Q: What does r2SCAN give for HfSb (Cmcm)?
A: The volume is 23 Å³/atom.

Q: What does PBE0 give for CaHfBr₆ (P3̄1m, trigonal)?
A: The volume is 44 Å³/atom.

Task: estimate the r2SCAN result for Ti₈C₃N₄ (R3̄m, rhombohedral).
Answer: volume 10 Å³/atom

Q: What does r2SCAN give for Zr₄GeSb₇ (Pm, monoclinic)?
A: The volume is 24 Å³/atom.